Calculated properties

* Ge2SeS (R3m): r²SCAN and r²SCAN+rVV10 ordinary refractive index 3.009, refractive index for polarisation parallel to the c-axis 2.637
* SmPd2Ge2 (I4/mmm): DFT-r2SCAN plasma frequency ωp 5.5 eV, Fermi-surface rms of the electron group velocity 0.70 ×10⁶ m/s, N(EF) for both spins 0.44 per eV per atom, dimensionless electron–phonon coupling (EPC) strength λ 0.51, transport e-ph coupling strength (λtr) 0.53, phonon energy ħω where cumulative λtr(ω) reaches λtr/2 10 meV
* indium aluminum arsenide (InAl3As4) (P-43m): DFT-r2SCAN average linear thermal expansion coefficient at 300 K 4.9 ppm/°C, mean CLTE, 300 K to 1000 K 5.6 ppm/°C, full-QHA average linear expansion coefficient α at 300 K 5.0 ppm/°C, Gruneisen constant at 300 K 0.67, isochoric temperature derivative of pressure at 300 K 1.0 MPa/K, zero-point volume expansion 0.41 % of volume
* CsK2Fe3(P2O7)2Cl (P-1): r²SCAN+U and HSE06 low-frequency dielectric constant 8.4